At the rVV10 level, Sn2MnSe3S3 (Cm) shows a total magnetic moment per atom of 0.33 μ_B/atom.

According to MACE-MPA-0 (machine-learned potential), Dy6Al2O (Fm-3m) has an E_f of -0.83 eV/atom.

According to PET-OMat-S (machine-learned potential), HfNbSi2C4 (P3m1) has an E_f of -0.02 eV/atom.

At the r2SCAN level, Ni4Cu2InGa (I4/mmm) shows a density of 9.310 g/cm3, a mean nearest-neighbor separation of 2.551 Å, a lattice parameter a of 5.314 Å, a cell parameter along the c axis of 6.901 Å and an average distance from the Ni site to its 12 nearest neighbors of 2.586 Å.

At the r2SCAN+D3(BJ) level, Sr2CaBr6 (C2/m) (under uniaxial strain of -0.75% in the [001] direction) shows a cell volume per atom of 33.8 Å³ per atom.

At the r2SCAN level, ZrTiIr4Cu2 (P4/mmm) (+2% (100) biaxial strain) shows a density of states within about 0.4 eV of the Fermi energy of 0.716 states/eV per atom, an E(ε) − E(0) of 11.05 meV per atom and a mean in-plane stress (negative in compression) of 6.142 GPa.

At the TASK level, PbZnS2O8 (P-3) (on the lattice of BaZnS2O8) shows an effective mass of electrons of 1.03 m₀.

According to PET-OMat-S (machine-learned potential), MgCd6Se5Te2 (R3m) has an elastic stiffness c44 of 13.02 GPa, an isotropic Poisson ratio (VRH) of 0.338, a polycrystalline longitudinal elastic wave velocity vl of 3.441 km s⁻¹, a polycrystalline transverse sound velocity of 1.701 km s⁻¹ and a Debye temperature from elastic wave velocities of 180.3 K.

According to r2SCAN, YPd2Al (P63/mmc) (+1% (0001) biaxial strain) has a strain along the (0001) plane normal of -1.026 %.

According to HSE12s, RhNi2Cu2Al5 (P4mm) (-1% (001) biaxial strain) has a calculated E_gap of 0.00 eV.

According to PET-OMat-S (machine-learned potential), CoAuCu3In (P3m1) has a min. optical phonon freq. at Γ (imag. as negative) of 70.75 cm-1.

At the r2SCAN level, Sr2Cu2ZrSe5 (C2/m) (under uniaxial strain of +3% in the [010] direction) shows an E(ε) − E(0) of 6.383 meV per atom and a uniaxial stress (tension positive) of 2.919 GPa.